Computed values

r2SCAN with half a core hole run on amorphous InGaZnO4 of low density (5.53 g/cm³), O atom (neighbours Ga at 1.90 Å (which has 4 O), Zn at 1.96 Å (5 O), In at 2.07 Å (4 O); 2.66 Å from the defect) at an O vacancy (charge 0; the missing O was bonded to 4 In; nearest metals In at 2.0 Å, In at 2.1 Å, In at 2.5 Å, In at 2.5 Å and Ga at 3.5 Å), 1 eV broadening, energy scale calibrated to ZnO's measured peak (remark: not checked against measurements; a learned potential made the glass) finished: absolute height of the 1st of 3 peaks in the oxygen K-edge absorption spectrum = 1.16 Mb, O K-edge XAS intensity at the top of peak 2 of 3 (as a cross section) = 1.10 Mb, photoabsorption cross-section σ at the 3rd of 3 O K-edge peaks = 0.43 Mb
r2SCAN with half a core hole run on a-In-Ga-O (cation ratio In:Ga = 2:1), O atom (neighbours Ga at 1.90 Å (which has 5 O), Ga at 1.91 Å (4 O), In at 2.25 Å (6 O), In at 2.43 Å (6 O); 3.97 Å from the defect) at an O vacancy (charge +2; the missing O was bonded to 1 In and 2 Ga; nearest metals Ga at 2.1 Å, In at 2.4 Å, Ga at 2.6 Å, In at 3.3 Å and In at 3.3 Å), broadened by 1 eV, energy scale aligned to the experimental peak of ZnO (remark: not checked against measurements; a learned potential made the glass) finished: absolute height of the 1st of 2 peaks in the oxygen K-edge absorption spectrum = 1.08 Mb, O K-edge XAS intensity at the top of peak 2 of 2 (as a cross section) = 1.08 Mb